According to PBE, Ge3SiO8 in C2/m has an energy relative to the P2/m order of -2.859 meV/atom.

At the HSE06 level, Sn2GeSiO8 in C2/m (remark: doubtful: it includes the strain energy of another functional's geometry) shows an energy relative to the P2/m order of -13.72 meV/atom.

At the rev-vdW-DF2 level, Sc2AlInN4 in Cmmm (remark: doubtful: it includes the strain energy of another functional's geometry) shows an energy relative to the P2/m order of -11.71 meV/atom.

At the SevenNet-l3i5 (machine-learned potential) level, PrSmO3 in P3m1 shows an energy relative to the P2/m order of 0.720 meV/atom.

According to PBE, ScInN2 in Pm (remark: doubtful: it includes the strain energy of another functional's geometry) has an energy relative to the P2/m order of -10.67 meV/atom.

According to rev-vdW-DF2, ScInAl2N4 in Imma (Imma-ordered, unlike-pair fraction 46%) (remark: doubtful: it includes the strain energy of another functional's geometry) has an energy relative to the P2/m order of 1.404 meV/atom.

According to PET-MAD-S 1.6 (machine-learned potential), Hf2TaNbC4 in Imma (Imma order with 46% unlike pairs) has an energy relative to the P2/m order of -0.324 meV/atom.

At the PBEsol level, HfZr2N3 in C2/m (remark: doubtful: it includes the strain energy of another functional's geometry) shows an energy relative to the P2/m order of -3.231 meV/atom.

At the PET-OMat-S (machine-learned potential) level, Hf2VN3 in C2/m shows an energy relative to the P2/m order of -0.636 meV/atom.

At the LDA level, Sc3InN4 in Cmmm (remark: doubtful: it includes the strain energy of another functional's geometry) shows an energy relative to the P2/m order of 2.168 meV/atom.